Relaxed structures from a DFT study of the aqueous cleavage of the Zn-O bond of Zn(OH)(H2O)2-OSn(OH)3 (a cluster model of an oxide of In, Ga, Zn or Sn, such as IGZO or ITO) by H3PO4; 3 further explicit waters

They can include metastable forms and fragments. Learned potentials proposed many of the starting structures.

An intermediate (17 H, 14 O, 1 P, 1 Sn and 1 Zn atoms, singlet), relaxed in B3LYP-D4 in a continuum of water:
34
pbc="F F F"
O 1 -1.356 -3.661
Sn 0.049 -0.425 -2.12
O -1.323 -0.741 3.522
O -1.258 0.638 -3.266
O -0.518 0.713 -0.436
Zn -0.752 -0.062 1.545
O 1.554 1.316 -2.448
O 0.349 -1.889 1.382
O -2.439 -1.082 0.702
O 2.978 2.458 2.134
P 2.049 1.561 1.394
O 2.914 0.433 0.667
O 1.353 2.379 0.194
O 0.931 0.904 2.192
O -1.337 -1.848 -1.591
O 1.504 -1.18 -0.849
O -1.995 1.669 1.937
H 0.517 -1.203 -4.489
H -0.697 -1.391 3.882
H -0.788 1.266 -3.835
H -1.348 1.168 -0.649
H 0.848 -1.775 0.52
H -0.24 -2.646 1.243
H -2.115 -1.433 -0.183
H -1.934 -2.057 -2.326
H -2.714 -1.858 1.214
H 2.382 -0.186 0.07
H 0.523 1.876 -0.088
H -1.359 -0.032 4.185
H 1.767 1.797 -1.618
H 2.404 1.001 -2.8
H 2.081 -1.808 -1.313
H -2.836 1.475 2.382
H -1.551 2.319 2.506

An intermediate (17 H, 14 O, 1 P, 1 Sn and 1 Zn atoms, singlet), relaxed in B3LYP-D4 in a continuum of water:
34
pbc="F F F"
O 1.006 -1.367 -3.658
Sn 0.054 -0.432 -2.12
O -1.317 -0.739 3.522
O -1.25 0.63 -3.27
O -0.514 0.711 -0.438
Zn -0.75 -0.06 1.545
O 1.561 1.306 -2.45
O 0.351 -1.886 1.388
O -2.437 -1.08 0.7
O 2.982 2.46 2.129
P 2.053 1.561 1.391
O 2.916 0.43 0.67
O 1.359 2.376 0.187
O 0.932 0.91 2.19
O -1.335 -1.852 -1.591
O 1.506 -1.186 -0.846
O -1.999 1.668 1.933
H 0.526 -1.212 -4.487
H -0.636 -1.295 3.935
H -0.779 1.263 -3.833
H -1.343 1.166 -0.653
H 0.849 -1.777 0.525
H -0.238 -2.644 1.253
H -2.113 -1.433 -0.183
H -1.933 -2.058 -2.325
H -2.712 -1.855 1.214
H 2.385 -0.189 0.072
H 0.528 1.874 -0.093
H -1.471 -0.017 4.153
H 1.775 1.789 -1.622
H 2.41 0.991 -2.803
H 2.083 -1.814 -1.307
H -2.864 1.464 2.325
H -1.583 2.295 2.547

The products' complex (17 H, 14 O, 1 P, 1 Sn and 1 Zn atoms, singlet), relaxed in B3LYP-D4 in a continuum of water:
34
pbc="F F F"
O 1.281 -1.902 -4.22
Sn 0.567 -0.9 -2.631
O 0.534 1.01 -3.445
O 2.137 -0.256 -1.488
O -1.451 -0.868 -2.617
Zn -0.661 -0.106 1.745
O -0.711 -1.077 3.689
O 1.477 0.107 2.12
O -0.468 -2.036 0.978
O -0.167 3.298 0.775
P 0.145 2.226 -0.224
O 1.715 1.914 -0.162
O -0.152 2.758 -1.682
O -0.577 0.896 -0.029
O -2.805 -0.368 1.651
O 0.509 -2.542 -1.394
O -1.031 1.748 2.79
H 1.345 -1.322 -4.995
H 1.424 1.277 -3.729
H 2.402 -0.944 -0.855
H -1.611 -1.158 4.045
H 1.847 0.731 1.464
H 1.951 -0.727 1.973
H -0.072 -2.206 0.065
H -3.281 0.466 1.507
H -0.018 -2.642 1.586
H 1.948 1.079 -0.706
H 0.099 2.09 -2.421
H -3.074 -0.943 0.916
H -1.778 -0.088 -3.093
H -0.211 -0.604 4.374
H -0.084 -3.224 -1.748
H -0.495 1.847 3.592
H -0.733 2.469 2.171

The products' complex (17 H, 14 O, 1 P, 1 Sn and 1 Zn atoms, singlet), relaxed in B3LYP-D4 in a continuum of water:
34
pbc="F F F"
O 1.178 -1.899 -1.806
Sn -0.614 -1.155 -2.402
O 1.027 2.403 3.236
O 0.382 0.413 -3.312
O -1.911 0.205 -1.61
Zn 0.203 -0.533 1.534
O 1.419 -2.104 0.821
O -1.429 -1.726 1.299
O -1.328 -2.012 -4.069
O 1.213 3.129 0.636
P 0.663 2.073 -0.27
O 1.239 2.284 -1.731
O -0.919 2.256 -0.371
O 0.933 0.622 0.113
O -1.513 -2.535 -1.16
O -1.151 0.953 2.373
O 1.329 -0.276 3.248
H 1.912 -1.374 -2.164
H 1.227 3.12 3.855
H -0.204 0.867 -3.939
H -2.554 -0.233 -1.028
H -1.495 -2.081 0.347
H -2.269 -1.277 1.485
H 0.932 1.556 -2.38
H -1.101 -3.41 -1.234
H -0.977 -1.574 -4.861
H -1.55 1.445 1.633
H -1.356 1.478 -0.861
H 1.173 2.759 2.318
H 1.129 -2.991 1.084
H 1.359 -2.08 -0.182
H -0.591 1.618 2.836
H 2.232 -0.623 3.169
H 1.413 0.702 3.394

The reactants' complex (17 H, 14 O, 1 P, 1 Sn and 1 Zn atoms, singlet), relaxed in B3LYP-D4 in a continuum of water:
34
pbc="F F F"
O 2.829 1.598 -1.968
Sn 0.841 1.321 -1.652
O 0.292 2.027 -3.472
O 0.919 -0.618 -2.637
O 1.116 0.219 0.093
Zn 0.277 0.254 1.909
O -0.175 2.294 1.831
O 0.764 -1.771 2.254
O -1.713 -0.242 2.074
O -2.005 -1.274 -0.265
P -1.319 -2.611 -0.612
O -0.535 -2.503 -1.915
O -2.51 -3.693 -0.868
O -0.552 -3.204 0.551
O 1.489 0.686 3.547
O 0.494 3.029 -0.563
O -1.282 0.915 -1.296
H 3.338 1.328 -1.189
H 0.31 2.997 -3.472
H 0.835 -0.56 -3.602
H 0.063 2.66 0.916
H 1.706 -1.969 2.144
H 0.273 -2.349 1.58
H -1.922 -0.712 1.197
H 1.583 -0.02 4.207
H -1.877 -0.895 2.772
H 0.278 -1.39 -2.308
H -3.075 -3.461 -1.623
H 1.264 1.491 4.042
H 1.5 -0.654 -0.081
H -1.122 2.465 1.95
H 1.29 3.584 -0.546
H -1.823 1.066 -2.087
H -1.555 -0.006 -0.909
